Simulation summary

When orthorhombic Y2Ni2Au in Cmmm is calculated with r2SCAN, the PDOS(EF) of yttrium 4d orbitals per eV per atom of Y is 0.74, the PDOS(EF) of nickel 3d orbitals per eV per atom of Ni is 0.60 and the PDOS(EF) of gold 5d orbitals per eV per atom of Au is 0.090. We ran r2SCAN on Sr3Pd7Si2 in R-3m and found that its PDOS(EF) of strontium 4d orbitals per eV per atom of Sr is 0.28, its PDOS(EF) of palladium 4d orbitals per eV per atom of Pd is 0.24 and its PDOS(EF) of silicon 3p orbitals per eV per atom of Si is 0.52. We ran r2SCAN on TaV2Ga2 in P4/mbm and found that its PDOS(EF) of tantalum 5d orbitals per eV per atom of Ta is 0.41, its PDOS(EF) of vanadium 3d orbitals per eV per atom of V is 0.66, its PDOS(EF) of gallium 4s orbitals per eV per atom of Ga is 0.005 and its PDOS(EF) of gallium 4p orbitals per eV per atom of Ga is 0.057. We ran r2SCAN+rVV10 on orthorhombic AgBiSnSe4 in Imma and found that its PDOS(EF) of silver 4d orbitals per eV per atom of Ag is 0.016, its PDOS(EF) of bismuth 6s orbitals per eV per atom of Bi is 0.033, its PDOS(EF) of bismuth 6p orbitals per eV per atom of Bi is 0.001, its PDOS(EF) of tin 5s orbitals per eV per atom of Sn is 0.003, its PDOS(EF) of tin 5p orbitals per eV per atom of Sn is 0.001 and its PDOS(EF) of selenium 4p orbitals per eV per atom of Se is 0.057. When hexagonal CaMg3Rh2 in P6/mmm is calculated with r2SCAN, the PDOS(EF) of calcium 3d orbitals per eV per atom of Ca is 0.27 and the PDOS(EF) of rhodium 4d orbitals per eV per atom of Rh is 0.44. When CsCl-type rhodium aluminide is calculated with r2SCAN, the PDOS(EF) of rhodium 4d orbitals per eV per atom of Rh is 0.27 and the PDOS(EF) of aluminum 3p orbitals per eV per atom of Al is 0.13. When monoclinic Ba12Pd5Pt in C2/m is calculated with r2SCAN+rVV10, the PDOS(EF) of barium 5d orbitals per eV per atom of Ba is 0.46, the PDOS(EF) of palladium 4d orbitals per eV per atom of Pd is 0.025 and the PDOS(EF) of platinum 5d orbitals per eV per atom of Pt is 0.027. We ran r2SCAN on orthorhombic Ba3Ag5 in Cmcm and found that its PDOS(EF) of barium 5d orbitals per eV per atom of Ba is 0.67 and its PDOS(EF) of silver 4d orbitals per eV per atom of Ag is 0.024. When orthorhombic Ba2ZnSnTe5 in Cmc2_1 is calculated with r2SCAN+rVV10, the PDOS(EF) of barium 5d orbitals per eV per atom of Ba is 0.038, the PDOS(EF) of zinc 3d orbitals per eV per atom of Zn is 0.004, the PDOS(EF) of tin 5s orbitals per eV per atom of Sn is 0.21, the PDOS(EF) of tin 5p orbitals per eV per atom of Sn is 0.11, the PDOS(EF) of tellurium 5s orbitals per eV per atom of Te is 0.007 and the PDOS(EF) of tellurium 5p orbitals per eV per atom of Te is 0.25. When monoclinic CaPtZn11 in C2/m is calculated with r2SCAN, the PDOS(EF) of calcium 3d orbitals per eV per atom of Ca is 0.70, the PDOS(EF) of platinum 5d orbitals per eV per atom of Pt is 0.22 and the PDOS(EF) of zinc 3d orbitals per eV per atom of Zn is 0.007. We ran r2SCAN on tetragonal La2Ni4CuSn3 in P-4m2 and found that its PDOS(EF) of lanthanum 5d orbitals per eV per atom of La is 0.75, its PDOS(EF) of lanthanum 4f orbitals per eV per atom of La is 0.084, its PDOS(EF) of nickel 3d orbitals per eV per atom of Ni is 0.68, its PDOS(EF) of copper 3d orbitals per eV per atom of Cu is 0.16, its PDOS(EF) of tin 5s orbitals per eV per atom of Sn is 0.042 and its PDOS(EF) of tin 5p orbitals per eV per atom of Sn is 0.51. We ran r2SCAN on ScPd6Sn in P4/mmm and found that its PDOS(EF) of scandium 3d orbitals per eV per atom of Sc is 0.23, its PDOS(EF) of palladium 4d orbitals per eV per atom of Pd is 0.18, its PDOS(EF) of tin 5s orbitals per eV per atom of Sn is 0.024 and its PDOS(EF) of tin 5p orbitals per eV per atom of Sn is 0.23. When rhombohedral WCr2Rh9 in R3m is calculated with r2SCAN, the PDOS(EF) of tungsten 5d orbitals per eV per atom of W is 0.47, the PDOS(EF) of chromium 3d orbitals per eV per atom of Cr is 1.09 and the PDOS(EF) of rhodium 4d orbitals per eV per atom of Rh is 0.78. We ran r2SCAN on Ag8BiSe6 in R-3 and found that its PDOS(EF) of silver 4d orbitals per eV per atom of Ag is 0.26, its PDOS(EF) of bismuth 6s orbitals per eV per atom of Bi is 0.24, its PDOS(EF) of bismuth 6p orbitals per eV per atom of Bi is 0.072 and its PDOS(EF) of selenium 4p orbitals per eV per atom of Se is 1.20. When ReAl12 in Im-3 is calculated with r2SCAN, the PDOS(EF) of rhenium 5d orbitals per eV per atom of Re is 0.28 and the PDOS(EF) of aluminum 3p orbitals per eV per atom of Al is 0.13. When orthorhombic MoRhIr2 in Amm2 is calculated with r2SCAN, the PDOS(EF) of molybdenum 4d orbitals per eV per atom of Mo is 0.68, the PDOS(EF) of rhodium 4d orbitals per eV per atom of Rh is 0.67 and the PDOS(EF) of iridium 5d orbitals per eV per atom of Ir is 0.50. When tetragonal BaMgRhGa2 in P4/mmm is calculated with r2SCAN, the PDOS(EF) of barium 5d orbitals per eV per atom of Ba is 1.13, the PDOS(EF) of rhodium 4d orbitals per eV per atom of Rh is 0.52, the PDOS(EF) of gallium 4s orbitals per eV per atom of Ga is 0.019 and the PDOS(EF) of gallium 4p orbitals per eV per atom of Ga is 0.36. When hexagonal PrPdIn in P-62m is calculated with r2SCAN, the PDOS(EF) of praseodymium 5d orbitals per eV per atom of Pr is 1.19, the PDOS(EF) of palladium 4d orbitals per eV per atom of Pd is 0.25, the PDOS(EF) of indium 5s orbitals per eV per atom of In is 0.049 and the PDOS(EF) of indium 5p orbitals per eV per atom of In is 1.01. When SrPtSnGe2 in I4mm is calculated with r2SCAN, the PDOS(EF) of strontium 4d orbitals per eV per atom of Sr is 0.18, the PDOS(EF) of platinum 5d orbitals per eV per atom of Pt is 0.24, the PDOS(EF) of tin 5s orbitals per eV per atom of Sn is 0.033, the PDOS(EF) of tin 5p orbitals per eV per atom of Sn is 0.34, the PDOS(EF) of germanium 4s orbitals per eV per atom of Ge is 0.059 and the PDOS(EF) of germanium 4p orbitals per eV per atom of Ge is 0.34. When trigonal Sc2WRu3 in P-3m1 is calculated with r2SCAN, the PDOS(EF) of scandium 3d orbitals per eV per atom of Sc is 0.12, the PDOS(EF) of tungsten 5d orbitals per eV per atom of W is 0.35 and the PDOS(EF) of ruthenium 4d orbitals per eV per atom of Ru is 0.15. We ran r2SCAN+rVV10 on rhombohedral La2AsSe in R-3m and found that its PDOS(EF) of lanthanum 5d orbitals per eV per atom of La is 0.58, its PDOS(EF) of lanthanum 4f orbitals per eV per atom of La is 0.10, its PDOS(EF) of arsenic 4s orbitals per eV per atom of As is 0.001, its PDOS(EF) of arsenic 4p orbitals per eV per atom of As is 0.066 and its PDOS(EF) of selenium 4p orbitals per eV per atom of Se is 0.058. When orthorhombic La3Ir3Zn2 in Cmcm is calculated with r2SCAN, the PDOS(EF) of lanthanum 5d orbitals per eV per atom of La is 0.63, the PDOS(EF) of lanthanum 4f orbitals per eV per atom of La is 0.066, the PDOS(EF) of iridium 5d orbitals per eV per atom of Ir is 0.40 and the PDOS(EF) of zinc 3d orbitals per eV per atom of Zn is 0.012. When MgIrCuZn in Pmmm is calculated with r2SCAN, the PDOS(EF) of iridium 5d orbitals per eV per atom of Ir is 0.40, the PDOS(EF) of copper 3d orbitals per eV per atom of Cu is 0.045 and the PDOS(EF) of zinc 3d orbitals per eV per atom of Zn is 0.008. When La3Cu6Ga5 in Immm is calculated with r2SCAN, the PDOS(EF) of lanthanum 5d orbitals per eV per atom of La is 1.04, the PDOS(EF) of lanthanum 4f orbitals per eV per atom of La is 0.097, the PDOS(EF) of copper 3d orbitals per eV per atom of Cu is 0.15, the PDOS(EF) of gallium 4s orbitals per eV per atom of Ga is 0.057 and the PDOS(EF) of gallium 4p orbitals per eV per atom of Ga is 0.66. We ran r2SCAN on tetragonal Fe2Ru4GaAl in P4/mmm and found that its PDOS(EF) of iron 3d orbitals per eV per atom of Fe is 0.31, its PDOS(EF) of ruthenium 4d orbitals per eV per atom of Ru is 0.95, its PDOS(EF) of gallium 4s orbitals per eV per atom of Ga is 0.030, its PDOS(EF) of gallium 4p orbitals per eV per atom of Ga is 0.12 and its PDOS(EF) of aluminum 3p orbitals per eV per atom of Al is 0.12. We ran r2SCAN on tetragonal CaIr4B4 in P4_2/nmc and found that its PDOS(EF) of calcium 3d orbitals per eV per atom of Ca is 0.25, its PDOS(EF) of iridium 5d orbitals per eV per atom of Ir is 0.49 and its PDOS(EF) of boron 2p orbitals per eV per atom of B is 0.18. When Ti2NiAl in I4/mmm is calculated with r2SCAN, the PDOS(EF) of titanium 3d orbitals per eV per atom of Ti is 0.88, the PDOS(EF) of nickel 3d orbitals per eV per atom of Ni is 0.57 and the PDOS(EF) of aluminum 3p orbitals per eV per atom of Al is 0.34. When MgNiB4 in Cmmm is calculated with r2SCAN, the PDOS(EF) of nickel 3d orbitals per eV per atom of Ni is 0.69 and the PDOS(EF) of boron 2p orbitals per eV per atom of B is 0.24. When rhombohedral Y2NS in R-3m is calculated with r2SCAN, the PDOS(EF) of yttrium 4d orbitals per eV per atom of Y is 0.52, the PDOS(EF) of nitrogen 2p orbitals per eV per atom of N is 0.065 and the PDOS(EF) of sulfur 3p orbitals per eV per atom of S is 0.070. When hexagonal La6FeIn2 in P-62m is calculated with r2SCAN, the PDOS(EF) of lanthanum 5d orbitals per eV per atom of La is 0.59, the PDOS(EF) of lanthanum 4f orbitals per eV per atom of La is 0.068, the PDOS(EF) of iron 3d orbitals per eV per atom of Fe is 0.32, the PDOS(EF) of indium 5s orbitals per eV per atom of In is 0.011 and the PDOS(EF) of indium 5p orbitals per eV per atom of In is 0.33. When Sr2Zn4In3Sn in P-4m2 is calculated with r2SCAN, the PDOS(EF) of strontium 4d orbitals per eV per atom of Sr is 0.37, the PDOS(EF) of zinc 3d orbitals per eV per atom of Zn is 0.010, the PDOS(EF) of indium 5s orbitals per eV per atom of In is 0.059, the PDOS(EF) of indium 5p orbitals per eV per atom of In is 0.50, the PDOS(EF) of tin 5s orbitals per eV per atom of Sn is 0.075 and the PDOS(EF) of tin 5p orbitals per eV per atom of Sn is 0.38. We ran r2SCAN+U+rVV10 on triclinic Ag2CrBr6 in P-1 and found that its PDOS(EF) of silver 4d orbitals per eV per atom of Ag is 0.52, its PDOS(EF) of chromium 3d orbitals per eV per atom of Cr is 0.039 and its PDOS(EF) of bromine 4p orbitals per eV per atom of Br is 0.38.